Q: What does DFT (LDA) give for Y2BiO2 in I4/mmm?
A: The cell volume per atom is 19.1 Å³/atom.

Task: estimate the DFT (r2SCAN) result for rhombohedral La3SeO3 in R-3, rhombohedral.
Answer: cell volume per atom 21.9 Å³/atom

Task: estimate the DFT (r2SCAN) result for orthorhombic Ni2AgIr4 in Imm2, orthorhombic.
Answer: ΔH_f 0.15 eV/atom

Task: estimate the hybrid DFT (HSE06) result for cubic AgInSn in F-43m, cubic.
Answer: calculated electronic band gap 0.00 eV

Task: estimate the rev-vdW-DF2 result for rhombohedral Pt3PdSe8 in R-3m, rhombohedral (shear strain of +5.4% between the [11-20] and [0001] directions).
Answer: calculated electronic band gap 0.00 eV

Task: estimate the HSE06+D3 result for C10H12N2O8S2 in P-1 (+2% biaxial strain in the (001) plane).
Answer: calculated lowest direct band-gap energy E_dir 5.174 eV

Q: What does MS1 give for hexagonal silver hydrogen fluoride (AgHF2) in P6_3/mmc, hexagonal (ε_biax = +2.4% in the (0001) plane)?
A: The calculated lowest direct band-gap energy E_dir is 1.888 eV.

Task: estimate the DFT (PBEsol) result for NiAgGa4 in P4/mmm.
Answer: ΔH_f -0.17 eV/atom

Task: estimate the PET-OMat-S (machine-learned potential) result for tetragonal Pd2CuGa in P4/mmm, tetragonal (ε_biax = -1.6% in the (001) plane).
Answer: elastic strain energy 3.500 meV per atom and direction-averaged in-plane stress σ_ip (positive for tension) -2.599 GPa

Task: estimate the PET-OMat-S (machine-learned potential) result for tetragonal V4Co5P5 in I-4, tetragonal.
Answer: single-crystal elastic constant C44 93.40 GPa, ν_H 0.302, polycrystalline longitudinal sound velocity 7.037 km s⁻¹, transverse sound velocity v_t of the polycrystalline aggregate 3.750 km s⁻¹ and Debye temperature derived from elastic moduli 526.0 K

Q: What does evGW@r²SCAN give for SnZnSe2 in P3m1?
A: The calculated lowest direct band-gap energy E_dir is 1.319 eV.

Task: estimate the HISS+SOC result for monoclinic C12H12Se4 in C2/m, monoclinic (pressure: 4.5 GPa).
Answer: calculated lowest direct band-gap energy E_dir 2.391 eV and hole effective mass (harmonic mean over directions) 0.942 m_0